Compound, Space group, Theory, Remark, Result
MoYN₃, #11, DFT-r2SCAN, -, EFG tensor eigenvalue V_zz for Y -6.21 ×10²¹ V/m²; quadrupole asymmetry parameter for yttrium 0.42; EFG tensor eigenvalue V_zz for Mo -6.69 ×10²¹ V/m²; quadrupole asymmetry parameter for molybdenum 0.24; absolute value of the nuclear quadrupole coupling constant of molybdenum 3.56 MHz; frequency of the uppermost Mo NQR line 1.06 MHz
RhTaP, #62, DFT-r2SCAN, -, avg. Bader vol. (Ta) 13.2 Å³; avg. Bader vol. (Rh) 14.8 Å³; avg. Bader vol. (P) 14.1 Å³
SnPt₂Ca, #194, DFT-r2SCAN, -, optical reflectivity R at 450 nm 45 %; optical reflectivity R at 550 nm 53 %; optical reflectivity R at 633 nm 55 %; optical reflectivity R at 650 nm 57 %
Ga₄CuRh₃Sr₂, #115, DFT-r2SCAN, -, computed band gap 0.00 eV
SrCa2SiO, P4/mmm, DFT-r2SCAN, -, absolute value of the nuclear quadrupole coupling constant of calcium 4.14 MHz; frequency of the uppermost Ca NQR line 0.888 MHz; EFG tensor eigenvalue V_zz for Si 1.76 ×10²¹ V/m²; quadrupole asymmetry parameter for silicon 0.00; EFG tensor eigenvalue V_zz for O -1.75 ×10²¹ V/m²; quadrupole asymmetry parameter for oxygen 0.00
SnGa₂Ba, #62, DFT-r2SCAN, -, "perceptual lightness L* 80; CIELAB a* (+ red, − green) 2; CIELAB b* 0.00; C* 2"
CrAgSe₂, #160, DFT-r2SCAN, elastically unstable, density ρ 6.59 g/cm³
NiCrY₂Si₂C, #8, DFT-r2SCAN, -, single-crystal elastic constant C11 250 GPa; single-crystal elastic constant C12 63.3 GPa; single-crystal elastic constant C13 56.4 GPa; single-crystal elastic constant C22 238 GPa; single-crystal elastic constant C23 94.0 GPa; single-crystal elastic constant C33 208 GPa
YBa₃As₃, #14, r2SCAN+rVV10 shifted to the HSE06 gap, -, "n(589 nm) at 39° from the a axis 3.30; n (λ = 589 nm, E at 44° to c) 3.55; refractive index n along [010] at λ = 589 nm 3.70"
Zn₂Cu₂Sr₃As₄, #164, DFT-r2SCAN, -, "B/G 1.49; compressional wave velocity 4.64 km/s; shear wave velocity 2.76 km/s; mean sound speed 3.05 km/s; Debye temperature θ_D 323 K; κ_L,min 0.71 W/m-K"
HfMgAc₂S₆, #14, DFT-r2SCAN, -, enthalpy of formation -2.20 eV per atom
PdRu₄Zr₅, #123, DFT-r2SCAN, -, avg. Bader vol. (Zr) 13.4 Å³; avg. Bader vol. (Ru) 21.7 Å³; avg. Bader vol. (Pd) 22.3 Å³
AgSnCl6, C2/m, r2SCAN+rVV10, -, magnitude of the Ag spin magnetic moment with spin-orbit coupling 0.36 μ_B
Pt₈Pd₂Ge, #12, DFT-r2SCAN, -, interband contribution to ε_2 at 3 eV 13; interband contribution to ε_2 at 5 eV 5.6
Ni₃La₂, #64, DFT-r2SCAN, -, EFG tensor eigenvalue V_zz for La 8.74 ×10²¹ V/m²; quadrupole asymmetry parameter for lanthanum 0.32; absolute value of the nuclear quadrupole coupling constant of lanthanum 43.5 MHz; frequency of the uppermost La NQR line 9.23 MHz
Zn₂Pd₇Ca₃, #166, DFT-r2SCAN, -, interband contribution to ε_2 at 0.5 eV 75; interband contribution to ε_2 at 0.75 eV 38; interband contribution to ε_2 at 1 eV 34; interband contribution to ε_2 at 1.25 eV 33; interband contribution to ε_2 at 1.5 eV 28; interband contribution to ε_2 at 2 eV 17
Ce₂Te₄O₁₁Cl₂, #2, DFT-r2SCAN, -, single-crystal elastic constant C24 5.1 GPa; single-crystal elastic constant C25 5.4 GPa; single-crystal elastic constant C26 -3.0 GPa; single-crystal elastic constant C34 5.3 GPa; single-crystal elastic constant C35 -1.2 GPa; single-crystal elastic constant C36 -3.1 GPa
U₂CeK₃S₆, #12, r2SCAN+rVV10, -, E above hull 0.0 meV per atom; crystal binding energy relative to isolated atoms 5.03 eV per atom; density ρ 4.70 g/cm³; ΔE_f with SOC -1.885 eV per atom
Sc2Pd9Sb, P4/mmm, DFT-r2SCAN, -, shear modulus of elasticity 67.4 GPa; elastic modulus (E) 178 GPa; transverse contraction ratio 0.32; density ρ 10.2 g/cm³; K 162 GPa; universal elastic anisotropy (A_U) 0.33
Ba5Hg, C2/m, DFT-r2SCAN, -, electronic density of states at the Fermi level N(E_F) 0.96 per eV per atom
Y2Pt4ZnSn3, P-4m2, DFT-r2SCAN, -, Re ε_r at 633 nm wavelength -3.6; ε″(633 nm) 11
Pt₉Na₃B₅, #63, DFT-r2SCAN, -, plasma frequency ω_p 2.60 eV; Fermi velocity v_F (rms) 5.62 ×10⁵ m/s; interconnect figure of merit ρλ 45.7 ×10⁻¹⁶ Ω m²; minimum plasma frequency 1.94 eV; largest principal value of ω_p 3.45 eV; ρ_0λ along the best axis 31.3 ×10⁻¹⁶ Ω m²
Li₂NaBP₂O₈, #2, DFT-r2SCAN, -, avg. Bader vol. (Na) 8.6 Å³; avg. Bader vol. (Li) 3.1 Å³; avg. Bader vol. (B) 1.1 Å³; avg. Bader vol. (P) 2.8 Å³; avg. Bader vol. (O) 15.7 Å³
Zn₆AgNiBa₂, #225, DFT-r2SCAN, -, optical reflectivity R at 450 nm 59 %; optical reflectivity R at 550 nm 59 %; optical reflectivity R at 633 nm 57 %; optical reflectivity R at 650 nm 56 %